HSE12s gives Hf3Pd (#123) a B0 of 121 GPa.

SevenNet-l3i5 (machine-learned potential) predicts that Co2ZnGe2 (#164) has a C44 of 30.87 GPa, a Poisson's ratio (Voigt–Reuss–Hill average) of 0.344, a longitudinal sound speed in the polycrystalline material of 4.936 km s⁻¹, a transverse sound velocity vt of the polycrystalline aggregate of 2.404 km s⁻¹ and a Debye temperature from elastic wave velocities of 334.9 K.